{"formula": "Ti(cyclo[CCHCHCHCH])(CH3)2Cp adsorbed on Si/Ti-terminated Ti5Si3(0001)", "xc": "rev-vdW-DF2", "remark": "the program warned about an electronic state; an adsorbate's ring lies on the surface, and has nearly left its metal", "C–H bond distance in the adsorbate [angstrom]": 1.18, "d_max(C-C) within the adsorbate [angstrom]": 1.47}
{"formula": "CH4* on Al/Cu-terminated η2-CuAl(001), Miller indices in the b < c < a setting", "xc": "rev-vdW-DF2", "C–H bond distance in the adsorbate [angstrom]": 1.10}